DFT results

[DFT-r2SCAN] Ni₂TiSn in P6₃/mmc: Fermi-level density of states g(E_F) in the presence of SOC = 0.79 per eV per atom